{"compound": "Mo(110)-(2×1) with 0.5 ML of O in threefold hollow sites", "system": "surface Mo atom (bonded to O, H and 10 Mo; 1.2 Å below the adsorbate-free surface's top heavy atom) beside the adsorbed product of the step SiH3(NiPr2) → SiH3* + NiPr2*, coverage = 0.89/nm2", "method": "r2SCAN+rVV10", "remark": "the product may have lower forms", "Mo-O bond distance [Å]": 2.07, "Mo-H bond distance [Å]": 2.07, "shortest Mo–Mo bond [Å]": 2.62, "max. Mo-Mo bond distance [Å]": 3.16}